Calculated properties

Within ωB97X-D3(BJ), gaseous Sb(NCO)3 (name: tris(isocyanato)antimony) is found to have a net atomic charge of antimony in the Hirshfeld scheme of 0.72 e and a Hirshfeld charge on each isocyanato ligand of -0.24 e.